Calculated properties

Formula; Symmetry; Case; Method; Remark; Result
CdSnSe2; P-1; neutral Sn vacancy (site 2 of 2), 24-atom cell, from the pure elements; HSE; doubtful: it includes the strain energy of another functional's geometry; defect formation enthalpy ΔHf 0.64 eV
NbHf₄C₂N₃ (110); I4mm; 9.0 Å thick; GGA-PBEsol; doubtful; E_vac − EF 2.70 eV
Al₂GaLa₂Ge; P6̄m2; -; PET-OMAD-S (machine-learned potential); -; "polycrystalline shear modulus in the Voigt-Reuss-Hill approximation 43.37 GPa; Hill Young's modulus EH 106.7 GPa; second-order elastic constant C11 131.5 GPa; second-order elastic constant C12 47.53 GPa; second-order elastic constant C13 36.85 GPa; second-order elastic constant C33 96.36 GPa"
Bi₂OS₂; -; 2D slab; r²SCAN; -; electron affinity χ 3.21 eV
Li₃H₃N₂; Pm; neutral native nitrogen interstitial, cell size N_atoms = 32; TASK; -; "total spin magnetic moment of the cell 1 μ_B; maximum local spin moment 0.413 μ_B"
Sr5Mg4Zn; P4/mmm; Al substituting for Zn, 1 in 4; PET-OMat-S (machine-learned potential); -; substitutional energy 0.12 eV
NbHf₂B₆; P6/mmm; -; OFR2; -; calculated E_gap 0.00 eV
CoIrMo₂ (110); P4/mmm; 5.7 Å thick; r²SCAN; -; "average nearest-neighbour interatomic distance 2.553 angstrom; film thickness measured between the outermost atomic centers 3.743 angstrom; shortest interatomic contact 2.470 angstrom"
ordered Sn₀.₁₂₅Ge₀.₈₇₅; P4̄m2; neutral germanium-site vacancy (site 4 of 4), cell size N_atoms = 32; r²SCAN; -; calculated energy of the lowest unoccupied state relative to the highest occupied state 0.000 eV
KCsS (100); P4/nmm; 12.6 Å thick; r²SCAN; -; electron affinity χ 0.92 eV
half-Heusler BiPdYb (110); -; 9.4 Å thick; GGA-PBEsol; -; average DOS within approximately ±0.2 eV of the Fermi level 5.381 states/eV per atom
LiSnBr3; Cmc21; -; vdW-DF2; -; calculated direct band gap 2.707 eV
Sc₂PBi; R3̄m; zirconium-for-scandium substitution, substitution level 1/14; r2SCAN+SOC; -; substitutional energy 0.53 eV
AlPt₆Y₂; -; thin film exposing the (001) face, roughly 12 angstroms thick, using the ordered phase's crystallographic axes, outermost platinum atoms replaced by copper; AM05; -; E_vac − EF 3.78 eV
MoMn2Al; P4/mmm; (110) surface, 8.3 Å film; GGA-PBEsol; -; calculated E_gap 0.00 eV
In₂Mg; I4/mmm; lead-for-magnesium substitution, substitution level 1/9; GGA-PBEsol; -; average DOS within approximately ±0.4 eV of the Fermi level 0.437 states/eV per atom
MnTiTe₄; P3̄m1; neutral titanium-site vacancy, cell size N_atoms = 24; r2SCAN+rVV10; -; "average displacement of first-nearest-neighbor atoms away from the defect site -0.029 angstrom; largest host-atom relaxation distance 0.072 angstrom"
Cu₃Ag; P4/nmm; -; GGA-PBEsol; without LO-TO splitting; highest phonon wavenumber at q = 0 (without LO–TO splitting) 250 1/cm
Co₆Hf₂B; P4/mmm; zirconium-for-hafnium substitution, substitution level 1/8; GGA-PBEsol; -; substitutional energy 0.16 eV
GeSi₅; C2; bismuth-for-germanium substitution, substitution level 1/8; HSE; -; "calculated largest eigenvalue gap in the neighborhood of the Fermi level 0.714 eV; calculated energy of the lowest unoccupied state relative to the highest occupied state 0.000 eV"
NiIrSr₂; R3m; -; r²SCAN; -; average DOS within approximately ±0.4 eV of the Fermi level 1.137 states/eV per atom
NiCo₂V; R3̄m; -; MACE-MPA-0 (machine-learned potential); -; cell volume per atom 11.1 Å^3/atom
Al₂Tl₄MgCa₂; C2/m; -; r²SCAN; -; "volumetric mass density 7.082 g cm⁻³; average nearest-neighbour interatomic distance 2.932 angstrom; length of lattice vector a 11.61 angstrom; b-axis lattice constant 4.747 angstrom; lattice parameter c 9.520 angstrom; lattice parameter β (conventional cell) 119.3 degrees"
1T-niobium(IV) sulfide; -; arsenic-for-sulfur substitution, substitution level 1/18; sX-LDA; -; average DOS within approximately ±0.4 eV of the Fermi level 0.456 states/eV per atom